Simulation summary

Crystal & System & Functional & Remark & Result \\
\hline
CH3CH(CH)OH on Rh(111) & - & RPBE//rev-vdW-DF2 & the same calculation in rev-vdW-DF2 missed its lab check; some starts fell apart, so it may be short-lived & formation energy taking CH4(g), H2O(g) and H2(g) as reference states 3.67 eV \\
gas-phase reaction SiMe2Cl2 + NH3 → SiMeCl2(NH2) + CH4 & - & transition-state theory on ωB97M-V//PBE0-D3(BJ) & not checked against measurements; the barrier from the reactants' complex may be much higher & decadic logarithm of the rate per molecule (s⁻¹) at T = 200 °C with 100 Pa of the co-reactant -19.6; decadic logarithm of the rate per molecule (s⁻¹) at T = 300 °C with 100 Pa of the co-reactant -15.7; decadic logarithm of the rate per molecule (s⁻¹) at T = 400 °C with 100 Pa of the co-reactant -13.0 \\
amorphous InGaZnO4 (cooled at 3 K/ps) & Ga atom (bonded to 5 O; 3.71 Å from the defect) at interstitial H (charge -1; as H on metal; nearest metals Zn at 1.6 Å, In at 1.8 Å, In at 3.4 Å, In at 3.4 Å and Zn at 3.4 Å) & r²SCAN & not checked against measurements; a learned potential made the glass; usually not the lowest form at this charge; includes a lasting rearrangement of the glass; without the cell's charged background, about 0.2 eV higher per unit of positive charge; with the core hole its sign may differ & Ga 1s XPS binding energy shift (initial-state approximation) referenced to the mean of all Ga sites in the defect-free film -0.03 eV; change in the atom's initial-state Ga 1s binding energy on introducing the defect -0.07 eV \\
amorphous SiO2 film surface with an areal OH density of 4.1/nm² & reaction O-H* + HfCp2Me2 → O-Hf(C5H5)2Me* + CH4 (HfCp2Me2 = bis(cyclopentadienyl)dimethylhafnium), 1.45 nm² cell & r²SCAN+rVV10 & not checked against measurements; one patch of a glass that a learned potential made; the slab has a lower form & E(adsorbed products) − E(separated reactants) -2.67 eV; reaction energy from the separated reactants to the separated products -2.51 eV; energy of desorption of the volatile product 0.16 eV \\
a-Si3N4 with 4.3 NH2/nm² and 4.3 NH/nm² & (cyclopentadienyl)tris(dimethylamido)hafnium adsorbed on a full inhibitor layer of pivalic acid (bound by tBuCOOH + NH2* → C5H9O2* + NH3; 3.4 per nm²), less one molecule per cell,, 1.16 nm² cell & transition-state theory on rev-vdW-DF2//r²SCAN+rVV10 & not checked against measurements; one patch of a glass that a learned potential made; the slab has a lower form; with estimated vibrations & Arrhenius activation energy for molecular desorption (250 °C) 0.65 eV; log10(k_des/s⁻¹) for molecular desorption at 150 °C 11.3; log10(k_des/s⁻¹) for molecular desorption at 250 °C 12.8 \\
a-SiCN:H (39 at.% H, Si36N22C28H54) & reaction Si-H + HF → Si-F + H2 of one molecule with one Si-H bond, at one 1.5 Å bond picked for a low transition state, with the attacked Si bonded to 1 H, 2 N and 1 C, and the leaving H to 1 Si, at the transition state & r²SCAN+rVV10 & the glass is a bond-switching model; the highest of 2 saddles & partial-Hessian imaginary frequency (remaining host atoms fixed) 205 cm^-1; r(Si_attacked–H_leaving) 2.70 angstrom; d(Si–F) between the attacked atom and the F from the molecule 3.78 angstrom; r(F_mol···H_transferred) 2.10 angstrom; distance between the leaving H and the transferred H 0.76 angstrom \\
the gas-phase dissociative ionization e⁻ + Al(O2CH)2 → Al(O2CH) + O2CH⁺ (rearranged) + 2 e⁻ & - & CCSD(T)//ωB97X-D3(BJ) & not checked against measurements & thermochemical threshold Eth(0 K) 11.40 eV \\
CH3O-covered Si-terminated tetragonal MoSi2(112) & 1.24 nm² cell & optB88-vdW//rev-vdW-DF2 & not checked against measurements & E_f/adsorbate (mean) at 0.8 per nm², gas references CH4, H2O and H2 -0.44 eV; E_f/adsorbate (mean) at 2.4 per nm², gas references CH4, H2O and H2 -0.41 eV; E_f/adsorbate (mean) at 4.8 per nm², gas references CH4, H2O and H2 -0.39 eV \\